First-principles data

R-3m PdCoO2(0001) on Pnma LaRhO3(110); r2SCAN+rVV10 (remark: this method failed a lab check: work of separation); work of separation per unit area 2.63 J m⁻²
P63mc GaN(0001)A on P-3m1 MgCl2(0001), fit 2; r2SCAN+rVV10; work of separation per unit area 0.162 J m⁻²; shortest film–substrate distance 2.09 Å; dipole-induced potential shift at the interface -0.904 eV
zinc-blende ZnTe(110) on a cubic BaF2(110) substrate; r2SCAN+rVV10; work of separation per unit area 0.570 J m⁻²; shortest film–substrate distance 2.05 Å; dipole-induced potential shift at the interface 1.81 eV
cubic SrTe(100) on a TiO2(112) [I4_1/amd] substrate; r2SCAN+rVV10; work of separation per unit area 0.462 J m⁻²; shortest film–substrate distance 2.36 Å; dipole-induced potential shift at the interface -1.02 eV
rhombohedral CaCN2(01-12) on an orthorhombic Ta3N5(001) substrate; r2SCAN+rVV10; work of separation per unit area 1.35 J m⁻²; shortest film–substrate distance 2.20 Å; dipole-induced potential shift at the interface -1.13 eV
Amm2 BaTiO3(010) on I-42d CuGaSe2(110); r2SCAN+rVV10; work of separation per unit area 1.06 J m⁻²; shortest film–substrate distance 1.89 Å; dipole-induced potential shift at the interface -1.48 eV
orthorhombic OsP2(010) on a tetragonal SnO2(100) substrate; r2SCAN+rVV10; work of separation per unit area 2.05 J m⁻²; shortest film–substrate distance 1.56 Å; dipole-induced potential shift at the interface -0.900 eV
P21/m HfSe3(001) on F-43m ZnS(100), fit 2; r2SCAN+rVV10; work of separation per unit area 0.324 J m⁻²; shortest film–substrate distance 2.92 Å; dipole-induced potential shift at the interface -0.637 eV
cubic RuAl(110) on a cubic TiC(100) substrate, coincidence cell 2; r2SCAN+rVV10; work of separation per unit area 3.51 J m⁻²; shortest film–substrate distance 2.14 Å; Φ(film) − Φ(substrate) 0.182 eV
Fm-3m CaS(100) on P-3m1 Rb2PtC2(10-10); r2SCAN+rVV10; work of separation per unit area 0.198 J m⁻²; shortest film–substrate distance 3.41 Å; dipole-induced potential shift at the interface 0.560 eV
fcc Pt(111) on a hcp Os(0001) substrate; r2SCAN+rVV10; work of separation per unit area 5.48 J m⁻²; shortest film–substrate distance 2.73 Å; Φ(film) − Φ(substrate) 0.378 eV
P42/mnm MoO2(101) on P63/mmc InGaO3(0001); r2SCAN+rVV10 (remark: this method failed a lab check: work of separation); work of separation per unit area 1.74 J m⁻²